Formula; Symmetry; System; Theory; Remark; Result
cubic Co4AlTa; F-43m, No. 216; same cell size and shape as TaNiCo4; DFT-HSE06; -; average DOS within approximately ±0.2 eV of the Fermi level 0.594 states/eV per atom
AgInSO5; C2/c; -; DFT-HSE06; -; computed band-gap energy 3.41 eV
rhombohedral CaKI3; R-3, No. 148; -; DFT-PBEsol; -; atomic volume 43.6 Å³/atom
orthorhombic SnNb5; Cmmm, No. 65; -; MACE-MPA-0 (machine-learned potential); -; incompressibility 179 GPa
tetragonal Au3PdTa2; P4mm, No. 99; -; DFT-r2SCAN; without LO-TO splitting; highest phonon wavenumber at q = 0 (without LO–TO splitting) 171 cm⁻¹
monoclinic GaAg3P2O8; C2/m, No. 12; -; DFT (LDA); doubtful; harmonic mean of the directional hole effective masses 2.946 m_0
monoclinic InK2Cl5; C2, No. 5; -; DFT-PBEsol; -; computed Eg^dir 3.707 eV
GaSbOS2; P4/nmm; -; HSE06+D3(BJ); -; ΔEf -0.62 eV/atom
cubic VRbN2; Fd-3m, No. 227; -; PET-OMAD-S (machine-learned potential); -; "longitudinal wave speed cL in a polycrystal 6.339 km/s; speed of sound (shear waves, polycrystal) 3.015 km/s; Debye temperature (elastic) 389.7 K"
WRuCoIr; Pmmm; -; DFT-PBEsol; -; "speed of sound (shear waves, polycrystal) 3.495 km/s; Debye temperature (elastic) 488.7 K"
tetragonal Cu5YTe; P4/mmm, No. 123; -; vdW-DF3-opt2; -; ΔEf 0.11 eV/atom
monoclinic TiBaAs2O8; C2/m, No. 12; -; SevenNet-l3i5+D3(BJ) (machine-learned potential); -; ΔEf -2.10 eV/atom